Computed values

Compound & Case & Theory & Remark & Bader charge of Cl (ground state) [e] & Bader charge of Cl (with the core hole, counting its charge) [e] & Adsorbate's gain of Bader electrons with the core hole (which overstates the charge transfer) \\
\hline
bare AlN(10-10) & Cl atom (in Cl3Ti; bonded to Ti, and to Al of the surface; Cl-Ti 2.55 Å, Cl-surface Al 2.26 Å) of the adsorbed product of the step TiCl4 → TiCl3* + Cl*, coverage 1.08 per nm² & r2SCAN on r2SCAN+rVV10 geometries & the product may have lower forms & -0.77 & -0.03 & 0.21 \\